Calculated properties

α-quartz SiO2 (P3221), vacancy of Si, charge -4 | r²SCAN | QTAIM charge of a single O atom 1.3 Å away from the defect centre: -1.61 e | QTAIM charge of a single O atom 1.9 Å away from the defect centre: -1.61 e | mean Bader charge per atom for 2 Si atoms lying 1.9 Å from the defect center: 3.22 e | QTAIM charge of a single O atom 2.4 Å away from the defect centre: -1.60 e | QTAIM charge of a single O atom 2.7 Å away from the defect centre: -1.55 e | QTAIM charge of a single O atom 3.0 Å away from the defect centre: -1.62 e
wurtzite GaN, Li_Ga–Si_Ga, charge -1, Cs symmetry, local vibrational mode: the 2nd highest of 5 found about its light atoms, mainly a stretch of N-Si | HSE06 at r2SCAN's lattice (remark: further local modes may be missing; may lie within the host's longitudinal optical band) | ω_harm: 769 1/cm